Simulation summary

- tetragonal ordered Ge0.25Si0.75 (space group P-4m2), Er_Si, ordered alloy, Wyckoff position 2g with 2 Si and 2 Ge neighbors at an average distance of 2.38 Å: r2SCAN with HSE06 band edges (remark: a charge may not be stable; this method missed its lab check on levels) zero-phonon line energy E_ZPL for capture of an electron by the defect with charge 0 0.48 eV
- pristine (-111) facet of m-ZrO2, Si atom (in Cl4Si2; bonded to 2 Cl and Si, and to O of the surface; one of 2 alike) of reacted Si2Cl6 (split into Cl4Si2 (on O and Zr) and 2 × Cl (on Zr)), adsorption density 0.75 nm⁻²: HSE06 ΔSCF on r2SCAN+rVV10 geometries (remark: its lab check passed, but had no case like this; other products may be lower) BE(Si 2p3/2) relative to E_vac of the surface prior to adsorption (single-line experimental calibration) 107.96 eV
- zinc-blende GaAs (space group F-43m), interstitial H: r²SCAN Bader charge of the H atom in charge state +1 -0.32 e, Bader charge of the H atom in charge state -1 -0.48 e
- gas-phase oxidative addition (OA) step [Ir(acac)(CO)] + H2 → [IrH2(acac)(CO)], acac: acetylacetonate: CCSD(T)//ωB97X-D3(BJ) (remark: the same calculation in ωB97M-V missed its lab check on transition metals' reaction enthalpies) reaction enthalpy ΔHr (298 K) -203.8 kJ/mol
- Lu-Nb co-doped m-HfO2 (P21/c), 6.25 cat% Lu and 6.25 cat% Nb, stress-free, Hf28Lu2Nb2O64 SQS supercell, one configuration: r2SCAN+rVV10 effective number of nearest neighbors of Lu 6.7, mean bond distance of Lu to its bonded neighbours 2.214 Å, effective number of nearest neighbors of Hf 6.7, mean bond distance of Hf to its bonded neighbours 2.126 Å, effective number of nearest neighbors of Nb 6.5, mean bond distance of Nb to its bonded neighbours 2.043 Å
- monoclinic gallium oxide, vanadium on the gallium site, Wyckoff position 4i, 6-fold coordinated by O, average bond length 2.00 Å: r2SCAN with HSE06 band edges (remark: this method missed its lab check) highest stable charge state 2 e, lowest stable defect charge state 0.00 e
- gaseous GeCl4(NHMe2), name: tetrachloro(dimethylamine)germanium: ωB97M-V without VV10//ωB97X-D3(BJ) magnitude of the dipole moment 6.35 D
- homolytic cleavage of the C–O bond in gaseous CO: PBE0-D3(BJ)//ωB97X-D3(BJ) (remark: not checked against measurements) D_0 10.92 eV
- a-SiO2 with a surface OH coverage of 4.1 per nm², Mo(CO)6 adsorbed on a full inhibitor layer of acetic acid (bound by AcOH + OH* → C2H3O2* + H2O; 3.4 per nm²), surface cell area 1.45 nm²: r2SCAN+rVV10 (remark: not checked against measurements; one patch of a glass that a learned potential made; the slab has a lower form) molecular adsorption energy (negative if bound) -0.70 eV
- Pt(111) at a terrace loading of 0.9 F/nm², etch step *PtF2 + *F → PtF3(g) (the Pt is an adatom, and takes F from the terrace), 1.07 nm² supercell: RPBE//r2SCAN+rVV10 (remark: not checked against measurements; its electronic state is in doubt) reaction energy to the adsorbed products, before desorption -0.51 eV
- rutile titanium dioxide (space group P42/mnm), V_O, charge +1, spin 1/2, about Cs symmetry, nucleus: O with 3 Ti at 1.75 to 2.03 Å, 2.03 Å from the atom with the most spin: HSE (remark: the defect's images may have set the spin's place; its structure isn't quite that of the measured centre) PAW-sphere p spin population of the atom -0.009 electrons
- α-SnO (space group P4/nmm), vacancy of O, charge +2, atom: O with 4 Sn at 2.16 to 2.42 Å, 2.5 Å from the defect: PBEsol ΔSCF on r2SCAN geometries (remark: such values missed their lab check) EB(O 1s) − EB(O 1s, perfect crystal) 0.37 eV